Calculated properties

orthorhombic PtSi(100) on an orthorhombic perovskite BaPbO3(110) substrate by r2SCAN+rVV10 with HSE06 band edges (remark: this method failed a lab check: a barrier's change between two metals on one substrate) => electron barrier height -0.43 eV, hole barrier height 0.95 eV
orthorhombic Ni2Si(101) on an orthorhombic GeS(100) substrate by r2SCAN+rVV10 with HSE06 band edges (remark: this method failed a lab check: a barrier's change between two metals on one substrate) => electron barrier height 0.77 eV, hole barrier height 0.92 eV
TiC on InGaP2(001) by r2SCAN with HSE06 band edges (remark: this method failed a lab check: a barrier's change between two contacts on one III–V crystal; this method failed a lab check: a barrier's change between two nitrides or other such compounds on Si or Ge) => electron barrier height 0.61 eV, hole barrier height 1.13 eV
ZrAl3 on ZnSe(001) by r2SCAN with HSE06 band edges (remark: this method failed its lab check) => electron barrier height 0.66 eV, hole barrier height 1.63 eV
P63/mmc Tm(0001) on P-3m1 Sm2O2Se(01-11) by r2SCAN+rVV10 with HSE06 band edges (remark: this method failed a lab check: a barrier's change between two metals on one substrate; 4f levels left out) => electron barrier height 0.44 eV, hole barrier height 2.53 eV
Pt(111) on ScN(001) (rock salt structure) by r2SCAN+rVV10 with HSE06 band edges => electron barrier height 0.17 eV
Au(001) on LiAlO2(100) (γ-LiAlO2 structure) by r2SCAN+rVV10 with HSE06 band edges => electron barrier height 3.19 eV
Pm-3m ScPt(110) on C2/c Ta2O5(110) by r2SCAN+rVV10 with HSE06 band edges (remark: this method failed a lab check: a barrier's change between two metals on one substrate) => electron barrier height 0.55 eV, hole barrier height 4.14 eV
FeAl on ZnO(10-10) by r2SCAN with HSE06 band edges (remark: this method failed its lab check) => electron barrier height -0.43 eV, hole barrier height 2.93 eV
VSi2 on 6H-SiC(000-1) by r2SCAN with HSE06 band edges (remark: this method failed its lab check) => electron barrier height 1.54 eV, hole barrier height 1.37 eV
amorphous La2Sr2O5 on GaN by r2SCAN with hybrid band edges (remark: a learned potential made the glass; this method failed a lab check: barrier for electrons) => electron tunneling barrier 1.431 eV
NiZn on 4H-SiC(000-1) by r2SCAN with HSE06 band edges (remark: this method failed its lab check) => electron barrier height 1.08 eV, hole barrier height 2.05 eV
ScPd on 4H-SiC(000-1) by r2SCAN with HSE06 band edges (remark: this method failed its lab check) => electron barrier height 1.57 eV, hole barrier height 1.56 eV
TaN(10-10) (P-62m) on a rhombohedral Ga2O3(0001) substrate by r2SCAN+rVV10 with HSE06 band edges (remark: this method failed a lab check: a barrier's change between two metals on one substrate) => electron barrier height 0.40 eV, hole barrier height 4.23 eV
Hf2Si on Si(111), with As segregated at the interface by r2SCAN with HSE06 band edges (remark: this method failed its lab check) => electron barrier height 0.39 eV, hole barrier height 0.73 eV
tetragonal Y2BiO2(103) on a hexagonal BN(0001) substrate by r2SCAN+rVV10 with HSE06 band edges (remark: this method failed a lab check: a barrier's change between two metals on one substrate) => electron barrier height 1.85 eV, hole barrier height 3.67 eV
Sn on GaP(001) by r2SCAN with HSE06 band edges (remark: this method failed a lab check: a barrier's change between two contacts on one III–V crystal; this method failed a lab check: a barrier's change between two nitrides or other such compounds on Si or Ge) => electron barrier height 0.95 eV, hole barrier height 1.28 eV
MoSi2 on Si(111), with Hf segregated at the interface by r2SCAN with HSE06 band edges (remark: this method failed its lab check) => electron barrier height 0.61 eV, hole barrier height 0.51 eV
Pm-3m TmTl(110) on Ia-3 La2O3(110) by r2SCAN+rVV10 with HSE06 band edges (remark: this method failed a lab check: a barrier's change between two metals on one substrate; 4f levels left out) => electron barrier height 0.64 eV, hole barrier height 4.27 eV
VPd2 on diamond(110) by r2SCAN with HSE06 band edges (remark: this method failed its lab check) => electron barrier height 4.01 eV, hole barrier height 1.29 eV
cubic LuRh2(100) on a M'-type GdTaO4(001) substrate by r2SCAN+rVV10 with HSE06 band edges (remark: this method failed a lab check: a barrier's change between two metals on one substrate; 4f levels left out) => electron barrier height 1.77 eV, hole barrier height 3.83 eV
TiC on AlN(000-1) by r2SCAN with HSE06 band edges (remark: this method failed its lab check) => electron barrier height 0.29 eV, hole barrier height 5.32 eV
monolayer h-BN on Td-MoTe2 by r2SCAN+rVV10 with HSE06 band edges => electron barrier height 3.505 eV, hole barrier height 2.116 eV
a-Si0.9Ba0.1O1.9/4H-SiC insulator-semiconductor interface by r2SCAN with hybrid band edges (remark: a learned potential made the glass; this method failed a lab check: barrier for electrons) => electron tunneling barrier 2.756 eV
La5Si3 on β-Ga2O3(100) by r2SCAN with HSE06 band edges (remark: this method failed its lab check) => electron barrier height 0.08 eV, hole barrier height 4.11 eV
I4/mcm V5Si3(110) on Pnma GeS(100) by r2SCAN+rVV10 with HSE06 band edges (remark: this method failed a lab check: a barrier's change between two metals on one substrate) => electron barrier height 0.93 eV, hole barrier height 0.76 eV
MoSi2 on GaN(10-10) by r2SCAN with HSE06 band edges (remark: this method failed its lab check) => electron barrier height 0.68 eV, hole barrier height 2.47 eV
amorphous Hf0.5Si0.5O1.22N0.52 on 4H-SiC by r2SCAN with hybrid band edges (remark: a learned potential made the glass; this method failed a lab check: barrier for electrons) => electron tunneling barrier 1.003 eV
Cu3Au-type VIr3(111) on an orthorhombic PtF4(010) substrate by r2SCAN+rVV10 with HSE06 band edges (remark: this method failed a lab check: a barrier's change between two metals on one substrate) => electron barrier height 0.50 eV, hole barrier height 2.80 eV
a-Ta0.8Ti0.2O2.06N0.23/4H-SiC insulator-semiconductor interface by r2SCAN with hybrid band edges (remark: a learned potential made the glass; this method failed a lab check: barrier for electrons) => electron tunneling barrier 0.004 eV
a-NdScO3/4H-SiC insulator-semiconductor interface by r2SCAN with hybrid band edges (remark: a learned potential made the glass; this method failed a lab check: barrier for electrons; 4f levels left out) => electron tunneling barrier 0.243 eV
Rh on AlN(10-10) by r2SCAN with HSE06 band edges (remark: this method failed its lab check) => electron barrier height 3.08 eV, hole barrier height 2.53 eV